First-principles data

Ba4Pt2Zn3 [C2/m, monoclinic] / r2SCAN meta-GGA / minimum platinum–zinc bond distance d_min 2.58 Å / minimum barium–platinum bond distance d_min 3.17 Å
Li2PaSnSe4 [P2/m] / r2SCAN meta-GGA / minimum protactinium–selenium bond distance d_min 2.83 Å / minimum lithium–selenium bond distance d_min 2.85 Å / minimum tin–selenium bond distance d_min 2.98 Å
Ba4Al5 [P63/mmc, hexagonal] / r2SCAN meta-GGA / nearest-neighbour spacing d(Al–Al) 2.74 Å / minimum barium–aluminum bond distance d_min 3.52 Å
Bi5Ge2O12 [C2/m, monoclinic] / r2SCAN meta-GGA / minimum germanium–oxygen bond distance d_min 1.85 Å / minimum bismuth–oxygen bond distance d_min 2.23 Å